When Ag2CdSiTeS3 in Cm is calculated with r2SCAN, the shear modulus is 16.2 GPa, the Young's modulus is 44.1 GPa, the Poisson ratio is 0.36, the density is 4.98 g/cm³, the hydrostatic bulk modulus is 52.1 GPa and the universal anisotropy index is 0.69.
We ran r2SCAN on NiPdAg in P4/nmm (remark: metallic, and in good metals electrons carry most of the heat) and found that its bulk over shear modulus is 3.21, its longitudinal sound speed is 4.49 km/s, its transverse sound speed is 2.11 km/s, its mean sound speed is 2.37 km/s, its Debye temperature is 291 K and its minimum lattice thermal conductivity is 0.82 W/(m K).
When CrTi3Sn2(PO4)6 in R3 is calculated with r2SCAN+U, the sizes of spin moments (with spin-orbit coupling, Cr) is 2.39 μB and the net spin moment (with spin-orbit coupling) is 4.00 μB per formula unit.
When Cs₂VBr₅ in I4mm is calculated with HSE06, the sizes of the largest moments within atomic spheres (V) is 1.77 μB.
When Pd₆CuSb₂ in C2/m is calculated with r2SCAN, the electrons per atom (filled shells, Sb 5p) is 3.3 and the band centre from the Fermi level (filled shells, Sb 5p) is -4.67 eV.
We ran r2SCAN on Mg4Ag5Ga2 in C2/m and found that its reflectance (450 nm) is 73 %, its reflectance (550 nm) is 70 %, its reflectance (633 nm) is 70 % and its reflectance (650 nm) is 71 %.
When Ba₂CaF₆ in Immm is calculated with HSE06, the calculated least direct gap is 8.72 eV and the calculated band gap with spin-orbit coupling is 8.65 eV.
We ran r2SCAN+rVV10 on Li2SrHfCl8 in P-1 and found that its electrons per atom (filled shells, Hf 5d) is 2.4, its electrons per atom (filled shells, Cl 3p) is 5.6 and its band centre from the valence band top (filled shells, Cl 3p) is -1.49 eV.
We ran r2SCAN on Ca2Pd2Au in Immm and found that its interband ε2 (0.5 eV) is 26, its interband ε2 (0.75 eV) is 22, its interband ε2 (1 eV) is 24, its interband ε2 (1.25 eV) is 20, its interband ε2 (1.5 eV) is 13 and its interband ε2 (2 eV) is 10.
When Ti₃Ni₂Pd₂As₄ in Pm is calculated with r2SCAN, the electrons per atom (filled shells, Ti 3d) is 2.9, the band centre from the Fermi level (filled shells, Ti 3d) is -2.34 eV, the electrons per atom (filled shells, Ni 3d) is 8.9, the band centre from the Fermi level (filled shells, Ni 3d) is -2.21 eV, the electrons per atom (filled shells, Pd 4d) is 9.2 and the band centre from the Fermi level (filled shells, Pd 4d) is -3.84 eV.
We ran r2SCAN on Ba₄AgBi in C2/c and found that its magnetisation is 0.041 T and its spin polarisation at Fermi level is 11 %.
When C₅H₈FNO₂ in P2₁2₁2₁ is calculated with r2SCAN+rVV10, the formation energy is -0.52 eV/atom.
When Sc₂Hf₂Sn₂N in I4/mmm is calculated with r2SCAN, the mean interband ε2 from 800 to 2500 nm is 25.
When Mg₂TeS in P3m1 is calculated with r2SCAN+rVV10, the distance to the next valence band is 0.00 eV.
We ran r2SCAN+rVV10 on Ag₃TiSe₄ in P-43m and found that its field gradient Vzz (Ag) is -4.54 ×10²¹ V/m², its field gradient's asymmetry (Ag) is 0.00, its field gradient Vzz (Ti) is 0.00 ×10²¹ V/m², its field gradient Vzz (Se) is -14.7 ×10²¹ V/m² and its field gradient's asymmetry (Se) is 0.00.
We ran r2SCAN on V₆NiPt in Pm-3 and found that its log moment slope with log volume is 8.41 and its hydrostatic bulk modulus is 206 GPa.
We ran HSE06 on GaPo in P-6m2 and found that its calculated least direct gap is 0.13 eV, its calculated band gap with spin-orbit coupling is 0.14 eV and its calculated least direct gap with spin-orbit coupling is 0.22 eV.
When La₂Mo₂O₇ in I4₁/a is calculated with r2SCAN+U, the electron density of states mass is 1.2 m_e, the effective density of conduction states at 300 K is 3.2e+19 per cm³, the distance to the next conduction band of its spin is 0.46 eV, the distance to the conduction bottom of the other spin is 1.34 eV, the hole mass is 1.9 m_e and the hole density of states mass is 3.9 m_e.
When Ca2Fe2O7 in Fd-3m is calculated with r2SCAN+U, the volume is 11.1 Å³/atom.
When Ta₅Cu₄Ge₄ in I4/m is calculated with r2SCAN, the states at Fermi level with spin-orbit coupling is 0.28 per eV per atom.
We ran r2SCAN on Zr₂AlSi in Pmmn and found that its unscreened plasma energy of free electrons is 3.52 eV, its least unscreened plasma energy over polarisations is 2.82 eV, its lowest plasmon is 16.84 eV, its sunlight absorbed by an opaque piece is 49 %, its daylight through a 10 nm film is 25 % and its width of hyperbolic range is 0.00 eV.
We ran r2SCAN on Co₂Pt in Immm and found that its interband ε2 (3 eV) is 15 and its interband ε2 (5 eV) is 5.9.
We ran r2SCAN on tetragonal Na3SbS4 in P-421c and found that its bulk modulus is 23 GPa.
When La₇Fe₄C₉ in C2/m is calculated with r2SCAN, the nearest neighbours (C–C) is 1.32 Å, the nearest neighbours (Fe–C) is 1.79 Å and the nearest neighbours (La–C) is 2.61 Å.